First-principles data

At the r²SCAN on HSE06 geometries level, a defect pair of a Sr substitutional on Zr and a Nb substitutional on Zr (Sr_{Zr}–Nb_{Zr}) in m-zirconia (charge 0, spin 1/2, about C1 symmetry, nucleus: O with 1 O at 2.09 Å and 4 Zr at 2.21 to 2.48 Å, 2.09 Å from the atom with the most spin) (remark: this charge is never the stable one) shows a ¹⁷O quadrupole coupling constant of -6.39 MHz and a site spin magnetisation (Voronoi-cell integration) of 0.428 electrons.

According to r²SCAN on HSE06 geometries, a Rh substitutional on Ge (Rh_{Ge}) in rutile germanium dioxide [P42/mnm, #136] (charge 0, spin 1/2, about D2h symmetry, nucleus: O with 2 Ge at 1.88 Å and 1 Rh at 1.93 Å, 1.93 Å from the atom with the most spin, mean of 2 alike) has a ¹⁷O quadrupole coupling constant of 6.60 MHz and a site spin magnetisation (Voronoi-cell integration) of 0.093 electrons.

According to r²SCAN on HSE06 geometries, Mg on Al's site next to Si on Al's site in θ-Al2O3 [C2/m] (charge -1, spin 1/2, on the Al site with 4 O at a mean 1.77 Å and the Al site with 6 O at a mean 1.93 Å, about C1 symmetry, nucleus: O with 1 Si at 1.77 Å and 3 Al at 1.96 to 2.03 Å, 1.77 Å from the atom with the most spin) (remark: this charge is never the stable one) has a ¹⁷O quadrupole coupling constant of -2.68 MHz and a site spin magnetisation (Voronoi-cell integration) of 0.077 electrons.

At the r²SCAN on HSE06 geometries level, a defect pair of a Zr substitutional on Y and a Hf substitutional on Y (Zr_{Y}–Hf_{Y}) in cubic yttrium oxide (charge +1, spin 1/2, on the Y site with 6 O at a mean 2.28 Å and the Y site with 6 O at a mean 2.28 Å, about C1 symmetry, nucleus: O with 1 Hf at 2.09 Å, 1 Zr at 2.21 Å and 2 Y at 2.37 to 2.44 Å, 2.21 Å from the atom with the most spin) shows a ¹⁷O quadrupole coupling constant of 0.79 MHz and a site spin magnetisation (Voronoi-cell integration) of 0.072 electrons.

At the r²SCAN on HSE06 geometries level, a defect pair of a vacancy on the Mg sublattice and a Ti substitutional on Mg (V_{Mg}–Ti_{Mg}) in magnesium oxide (charge +2, spin 1, about C2v symmetry, nucleus: O with 5 Mg at 2.04 to 2.07 Å, 3.03 Å from the atom with the most spin, mean of 2 alike) (remark: HSE06, which gave the structure, may spread the hole too far) shows a ¹⁷O quadrupole coupling constant of -2.09 MHz and a site spin magnetisation (Voronoi-cell integration) of 0.169 electrons.

At the DD-PBE0 on HSE06 geometries level, a defect pair of a native O interstitial and a Si substitutional on Hf (O_{i}–Si_{Hf}) in o-hafnium oxide [Pca21, #29] (charge -1, spin 1/2, about C1 symmetry, nucleus: O with 1 Si at 1.76 Å, 1 O at 1.98 Å and 2 Hf at 2.13 to 2.26 Å, part of the defect and with the most spin) (remark: this charge is never the stable one; the electron may be partly the host's own; the sign means little, as η is near 1) shows a ¹⁷O quadrupole coupling constant of -5.58 MHz.

According to r²SCAN on HSE06 geometries, a defect pair of a native O interstitial and a W substitutional on Hf (O_{i}–W_{Hf}) in HZO [Pc, #7] (polar orthorhombic phase, Hf and Zr in alternate (001) planes, charge -2, spin 1, about C1 symmetry, nucleus: O with 1 W at 2.01 Å, 1 Zr at 2.11 Å and 1 Hf at 2.15 Å, 2.01 Å from the atom with the most spin) has a ¹⁷O quadrupole coupling constant of 2.94 MHz and a site spin magnetisation (Voronoi-cell integration) of 0.070 electrons.

According to r²SCAN on HSE06 geometries, a Hg substitutional on In (Hg_{In}) in bixbyite indium oxide [Ia-3, #206] (charge 0, spin 1/2, on the In site with 6 O at a mean 2.19 Å, about C2 symmetry, nucleus: O with 3 In at 2.17 to 2.22 Å and 1 Hg at 2.25 Å, 2.81 Å from the atom with the most spin, mean of 2 alike) has a ¹⁷O quadrupole coupling constant of -2.24 MHz and a site spin magnetisation (Voronoi-cell integration) of 0.163 electrons.